According to PBEsol, the band of the antisymmetric deformation of CH3 bonded to Si (2 modes per cell) at the reacting site after the step SiH3CH3(g) → SiH2CH3* + H* (at the two atoms of one dimer (bare Ge and bare Ge)) on Si(001)-(2×1) surface terminated with hydrogen except at the reaction site (cell area 2.4 nm²) (remark: not checked against measurements; the product may have lower forms; rough, from few k-points) has a sum of the two in-plane components of the infrared intensity per cell of 25 km/mol.
According to r²SCAN+rVV10, the band of the bend of SiH bonded to two Cl and O (the lower in wavenumber of 2 such; one mode per cell) at the reacting site before the step O-SiHCl2* + H2O → O-SiHCl(OH)* + HCl (earlier: SiHCl3 binds at O-H and loses Cl as HCl) on amorphous SiO2 with 4.1 OH/nm² (cell area 1.5 nm²) (remark: not checked against measurements; one small patch, and a learned potential made the glass) has a surface-normal component of the infrared intensity per cell of 31 km/mol.
At the PBEsol level, the band of the O-H stretch of OH bonded to two Al (the lower in wavenumber of 2 such; one mode per cell) at the reacting site before the step O-H* + SiMe3Cl → O-SiMe3* + HCl on hydroxyl-terminated α-Al2O3(0001) (15.3 μ-OH/nm²) (cell area 1.4 nm²) (remark: not checked against measurements; rough, from few k-points) shows a sum of the two in-plane components of the infrared intensity per cell of 27 km/mol.
At the PBEsol level, the band of the twist of NH2 bonded to Hf and Si (one mode per cell) at the reacting site after the step N-H* + Hf(NEtMe)4 → N-Hf(NEtMe)3* + HNEtMe on (0001)-oriented β-Si3N4 with 6.0 NH2 and 6.0 NH surface species per nm² (cell area 1.5 nm²) (remark: not checked against measurements; the product may have lower forms; rough, from few k-points) shows a sum of the two in-plane components of the infrared intensity per cell of 96 km/mol.
According to rev-vdW-DF2, the band of the Si-H stretch of SiH bonded to two Ge and Si (mixed with the Si-H stretch of SiH bonded to Ge and two Si; 2 modes per cell) on dimerized 2×1 (100) surface of Si0.5Ge0.5 with one hydrogen atom chemisorbed on each dimer atom (cell area 1.2 nm²) (remark: not checked against measurements; one random arrangement of the alloy) has a surface-normal component of the infrared intensity per cell of 72 km/mol.